Computed values

Formula & Symmetry & Case & Theory & Remark & Result & lab value \\
\hline
GdH2O2Cl & P21/m & - & DFT (r2SCAN) & - & highest spin moment of any atom 6.946 μ_B & - \\
Ba3VO5 & I4/mcm, No. 140 & - & PBE0 & - & calculated largest energy gap near the Fermi level 3.083 eV; calculated gap between the highest occupied and lowest unoccupied levels 3.083 eV; highest spin moment of any atom 0.906 μ_B & - \\
Y6VO12 & R-3, No. 148 & - & DFT (LDA) & - & D(E) averaged from about 0.4 eV below to about 0.4 eV above EF 0.588 states/eV per atom & - \\
B5As3Sb2(100) slab & C2, No. 5 & t_film = 7.8 Å & hybrid DFT (HSE06) & - & calculated bandgap energy 0.67 eV & - \\
silicon (Si) & P21/m, No. 11 & (010) surface, film thickness: 9.6 Å, termination: H & DFT (r2SCAN) & doubtful: the cell isn't fully relaxed & calculated minimum direct band gap 1.957 eV & bulk Si (phase not stated): smallest direct gap 3.4 eV (4 K) \\
Ti2RuNiSb2(110) slab & I-42d, No. 122 & t_film = 8.5 Å & DFT (r2SCAN) & - & E_vac − E_CBM 4.06 eV & - \\
Mg3Zn3B2N6 & I4mm, No. 107 & - & DFT-PBEsol & - & optical reflectivity at a wavelength of 589 nm 19.45 %; 589 nm refractive index 2.570; imaginary refractive index (589 nm) 0.134; 193 nm refractive index 2.384; imaginary refractive index (193 nm) 1.274 & - \\
MnPd4CuNi3 & Fmm2, No. 42 & - & hybrid DFT (HSE06) & - & calculated bandgap energy 0.00 eV & - \\
Hf2ZrC2N(10-10) slab & P-3m1, No. 164 & t_film = 5.6 Å & hybrid DFT (HSE06) & - & calculated bandgap energy 0.00 eV & - \\
cubic diamond (carbon) & - & Be_C, 1 of 54 replaced & DFT-PBEsol & doubtful & substitutional energy 4.94 eV & - \\
SrRuZnP & P4/nmm & - & r2SCAN+rVV10 & - & D(E) averaged from about 0.4 eV below to about 0.4 eV above EF 0.410 states/eV per atom & - \\
MnPdS2 & R-3m & (11-20) surface, 6.2 Å film & hybrid DFT (HSE06) & - & calculated bandgap energy 0.00 eV & - \\
WFePt2(100) slab & I4/mmm, No. 139 & t_film = 7.5 Å & vdW-DF-C09 & doubtful: it includes the strain energy of another functional's geometry & surface energy per unit area 3.22 J/m2 & - \\
Mg2SiO4 & P-3m1 & Mn substituting for Mg (site 1 of 2), 1 in 12 & DFT-PBEsol & - & substitutional energy 3.19 eV & - \\
ZrTi2SnSe8 & C2/m, No. 12 & isolated sheet, 2-layer stack & r2SCAN+D3(BJ) & - & geometric thickness (center to center of the outermost atoms) 9.299 Å & - \\
MnHgSe2(11-20) slab & R-3m, No. 166 & t_film = 5.0 Å & DFT-PBEsol & - & D(E) averaged from about 0.2 eV below to about 0.2 eV above EF 0.253 states/eV per atom; spin polarisation near the Fermi level 57.12 %; highest spin moment of any atom 2.919 μ_B & - \\